First-principles data

Cd2Pb2BiAs3 in C2, #5
functional: DFT-r2SCAN
D_calc: 6.939 g/cm^3
average nearest-neighbour interatomic distance: 2.704 Å
unit-cell edge length a: 14.21 Å
unit-cell edge length b: 6.292 Å
c-axis lattice parameter: 6.422 Å
conventional unit-cell parameter β: 116.6 deg

CaAlIn in I4/mmm, #139
functional: DFT-r2SCAN
D_calc: 3.995 g/cm^3
average nearest-neighbour interatomic distance: 3.002 Å
unit-cell edge length a: 4.380 Å
c-axis lattice parameter: 15.76 Å
mean bond length between the Al site and its 8 nearest neighbours: 3.010 Å